Task: estimate the r²SCAN+U result for CsTlTi₄V₆O₂₄ [No. 148].
Answer: bulk modulus 48 GPa

Task: estimate the r²SCAN+rVV10 result for Sb2Se2S [R-3m].
Answer: bulk modulus 36 GPa

Q: What does r²SCAN+rVV10 give for In₄S₅ [No. 12]?
A: The bulk modulus is 57 GPa.

Q: What does r2SCAN give for Au₂SbAsTe₂ [No. 14]?
A: The bulk modulus is 26 GPa.

Q: What does r2SCAN give for Cu3Ag3PbSn3Si6P12 [R3m]?
A: The bulk modulus is 71 GPa.

Task: estimate the PBEsol result for In4SeS4 [I4/m].
Answer: bulk modulus 62 GPa

As measured, WO3 (P21/c) has a bulk modulus of 27 GPa.
Task: estimate the r2SCAN result for WO₃ [No. 168].
Answer: bulk modulus 82 GPa

Task: estimate the r2SCAN result for Sc₂ZnB₆ [No. 65].
Answer: bulk modulus 185 GPa

Task: estimate the r²SCAN+U result for VP₂O₆ [No. 15].
Answer: bulk modulus 89 GPa

Task: estimate the r2SCAN result for TiMo3N4 [P63mc].
Answer: bulk modulus 320 GPa

Q: What does r2SCAN give for PbWSiN₄ [No. 173]?
A: The bulk modulus is 64 GPa.

Task: estimate the r²SCAN+rVV10 result for RbPrSe₄ [No. 125].
Answer: bulk modulus 37 GPa

Q: What does r²SCAN+rVV10 give for nevskite (BiSe)?
A: The bulk modulus is 36 GPa.

Task: estimate the r2SCAN result for Hf₃Co [No. 63].
Answer: bulk modulus 118 GPa

Q: What does r2SCAN give for half-Heusler LiMgP [No. 216]?
A: The bulk modulus is 57 GPa.

Q: What does r²SCAN+rVV10 give for Cu2Be13Te14 [P3m1]?
A: The bulk modulus is 62 GPa.